First-principles data

r²SCAN+rVV10 gives BaAgAuTe$_2$ (Pnma, no. 62) a net moment of 0.00 μB/atom.

r²SCAN+D4 predicts that CN$_2$S$_2$Cl$_2$ (P2/c, no. 13) has a net moment of 0.00 μB/atom.

r²SCAN predicts that SrZn$_2$ (P6$_3$/mmc, no. 194) has a net moment of 0.00 μB/atom.

HSE06 predicts that Na$_2$C$_2$O$_5$ (C2, no. 5) has a net moment of 0.00 μB/atom.

r²SCAN+rVV10 gives BaSrBiS4 (P21) a net moment of 0.00 μB/atom.

PBE gives KBOS (Cmc2$_1$, no. 36) a net moment of 0.00 μB/atom.

PBE gives CaCeS$_2$ (R$\bar{3}$m, no. 166) a net moment of 0.00 μB/atom.

PBE predicts that Ti$_3$CoAl$_8$ (C2/m, no. 12) has a net moment of 0.00 μB/atom.

r²SCAN gives Sr$_2$Ni$_3$Pt$_6$B$_6$ (P6/mmm, no. 191) a net moment of 0.00 μB/atom.

r²SCAN+U predicts that TlNiCo$_3$O$_8$ (C2/m, no. 12) has a net moment of 0.00 μB/atom.

r²SCAN+rVV10 gives YZrI$_6$ (P2/m, no. 10) a net moment of 0.00 μB/atom.

PBE predicts that Ba3Os2O9 (R-3m) has a net moment of 0.00 μB/atom.